Computed values

* monoclinic aluminum niobate [C2/m, No. 12], +1% uniaxial strain along [001]: CHGNet 0.3.0 (machine-learned potential) strain-induced change in total energy 0.790 meV atom⁻¹, uniaxial stress (tension positive) 1.983 GPa
* Ge1 O4 Si1 [C2, No. 5], -3.6% biaxial strain in the (001) plane: GGA-PBE strain-induced change in total energy 9.436 meV atom⁻¹, average in-plane stress (tensile positive) -2.724 GPa